{"formula": "amorphous InGaZnO4", "case": "Ga atom (with a share of the trapped electrons; neighbours O at 1.85, 1.86 and 1.93 Å; nearest metal Zn at 2.50 Å; 2.21 Å from the defect) at interstitial H (charge -1; as a hydroxyl; nearest metals Ga at 2.2 Å, Zn at 2.3 Å, Ga at 2.7 Å, Ga at 2.7 Å and In at 3.0 Å)", "xc": "r²SCAN", "remark": "such values missed their lab check; a learned potential made the glass; metals trap two of the electrons, and in HSE06 such forms are almost never as stable as charge +1", "nuclear quadrupole coupling constant C_Q of ⁷¹Ga [MHz]": 6.8, "asymmetry parameter η of the electric field gradient tensor": 0.51}
{"formula": "amorphous Ga₂O₃", "case": "Ga atom (bonded to 4 O at 1.82 to 1.90 Å), defect-free, quenched sample 2", "xc": "HSE06 on r²SCAN geometries", "remark": "such values missed their lab check; a learned potential made the glass; the sign means little, as η is near 1", "nuclear quadrupole coupling constant C_Q of ⁷¹Ga [MHz]": -9.1}